Simulation summary

Tl₂PbNp₃O₁₂ (C2/m)
functional: r2SCAN+U
electrons per atom (filled shells, Pb 6p): 0.7
band centre from the valence band top (filled shells, Pb 6p): -3.49 eV
electrons per atom (filled shells, Np 6d): 1.7
band centre from the valence band top (filled shells, Np 6d): -3.69 eV
electrons per atom (filled shells, Np 5f): 3.5
band centre from the valence band top (filled shells, Np 5f): -2.14 eV